Calculated properties

DFT-r2SCAN run on F-43m InSb host with arsenic incorporated at 3.12% of the antimony lattice positions (4.5×10²⁰ cm⁻³), ordered neutral dopants, undoped-host lattice (r2SCAN+rVV10), site sym. -43m (remark: not checked against measurements) finished: mean nearest-neighbor distance of As = 2.683 Å, displacement of As from the lattice site = 0.00 Å, mean nearest-neighbor distance of the replaced atom in the undoped host = 2.824 Å